Simulation summary

a Si dangling bond (backed by three Si) near the interface of HfO2/nitrided SiO2 on Si(001), 0.5 Å into the Si from interface 4, the lower (001) face of Si against SiO2
functional: HISS
remark: one site in one model; the same calculation in HSE06 failed its lab check
ε(+1/0) − E$_{VBM}$, Si: 0.09 eV
ε(0/-1) − E$_{VBM}$, Si: 1.25 eV

Si(100)-(2×1) with two H atoms per dimer, one at each end, surface Si atom (bonded to 3 Si, and to Ti of the adsorbate; 0.2 Å above the adsorbate-free surface's top heavy atom) beside the adsorbed product of the step Si-H* + Ti(NMe2)4 → Si-Ti(NMe2)3* + HNMe2, coverage 0.85 per nm²
functional: r2SCAN ΔSCF on r2SCAN+rVV10 geometries
remark: its lab check passed, but had no case like this; the product may have lower forms
E$_B$(Si 2p3/2) (adsorbate-free surface E$_{vac}$ = 0, calibrated to one experimental line): 103.48 eV
ΔE$_B$(Si 2p3/2) relative to the substrate line: -0.36 eV
initial-state component of the Si 2p3/2 binding energy shift with respect to the substrate line: -0.38 eV
core-hole screening contribution to the Si 2p3/2 BE shift relative to the substrate signal: 0.02 eV

the Al-terminated θ-CuAl2(110) / 4 atomic planes of hcp Ti(0001) / Al-terminated θ-CuAl2(110) junction, listed from the bottom up, matched at 1:3:1 surface cells, strained by up to 3.7%, close-packed rows parallel
functional: LDA + Landauer transport
remark: the same calculation in r2SCAN missed its lab check on sharp joins of pure metals; an idealized interface; its magnetic state is unsure
ASR (area-specific resistance): 3.47 fΩ m²
1 − T̄ (T̄ = mean electron transmission probability): 76.5 %
area-normalized Landauer conductance: 0.2203 ×10¹⁵ S/m²

gas-phase dissociation Ge(vinyl)2⁺ → Ge(vinyl) + C2H3⁺
functional: ωB97M-V//ωB97X-D3(BJ)
remark: not checked against measurements
E$_{diss}$ at 0 K: 3.83 eV

zinc selenide [#216], coherent twin boundary with (111) as the twin plane, a rotation twin, under 2% tensile biaxial strain in the plane
functional: LDA on r2SCAN geometries
electron potential-energy step across the fault, towards the cation face: 0.010 eV

gas-phase ion-pair formation e⁻ + PtHMe3 → PtHMe2⁺ + CH3⁻ + e⁻
functional: PBE0-D3(BJ)//ωB97X-D3(BJ)
remark: not checked against measurements
thermochemical onset at 0 K: 8.73 eV

bare TiSi$_2$ (C54) (001), HfCl4 adsorbed on a full inhibitor layer of butanal (bound by butanal → C4H7O* + H*; 3.8 per nm²), 1.57 nm² cell, gas at 10 Pa
functional: transition-state theory on rev-vdW-DF2//r2SCAN+rVV10
remark: not checked against measurements; the inhibitors move aside, over an unknown barrier; the slab has a lower form; with estimated vibrations
log10 of the equilibrium fractional coverage by the intact molecule at 250 °C, ignoring reactions: -1.6

In-Ga-Zn oxide (amorphous, 3:1:2 metal atomic ratio), Zn atom (bonded to 4 O; 3.33 Å from the defect) at an O vacancy (charge +2; the missing O was bonded to 2 In and 1 Zn; nearest metals Zn at 2.0 Å, In at 2.3 Å, In at 2.6 Å, Ga at 3.2 Å and Zn at 3.3 Å)
functional: DFT-r2SCAN
remark: such values missed their lab check; a learned potential made the glass
nuclear quadrupole coupling constant C_Q of ⁶⁷Zn: 25.0 MHz
electric field gradient asymmetry parameter: 0.69